DFT results

compound & symmetry & system & method & remark & result \\
\hline
GaAlAsSb & P3m1, no. 156 & (11$\bar{2}$0) slab, 6.3 Å thick layer & GGA-PBE & - & ionization potential 5.06 eV \\
Pd$_3$Cu & I4/mmm, no. 139 & - & GGA-PBEsol & doubtful & DOS within ~0.4 eV of E$_F$ 1.054 states/eV per atom \\
GaAlN$_2$ & P3m1, no. 156 & (11$\bar{2}$0) slab, 7.9 Å thick layer & GGA-PBE & - & specific surface energy 1.90 J m⁻² \\
AlCu & R-3m & Zn substituting for Al, 1 in 16 & GGA-PBEsol & - & substitutional energy 0.16 eV \\
SrPd3O4 & Pm-3n & F substituting for O, 1 in 16 & r²SCAN & - & lattice parameter a 5.877 angstrom; ⟨d$_{NN}$⟩ (dopant site, 3-fold coordination) 2.177 angstrom; ΔV/V (per-atom volumes) 1.292 % \\
LaSiGeNbO$_8$ & I$\bar{4}$m2, no. 119 & - & GGA-PBE & doubtful: it includes the strain energy of another functional's geometry & formation energy per atom -2.45 eV atom⁻¹ \\
SiSbAsO7 & P63 & - & SevenNet-0 (machine-learned potential) & - & formation energy per atom -1.54 eV atom⁻¹ \\
In4Ga2Se3S3 & Cm & - & PBE+D3(BJ) & - & lattice parameter a 11.16 angstrom; length of lattice vector b 3.921 angstrom; unit-cell edge length c 14.04 angstrom; ρ 5.374 g/cm³; average nearest-neighbor distance 2.560 angstrom; cell angle beta (conventional cell) 110.5 ° \\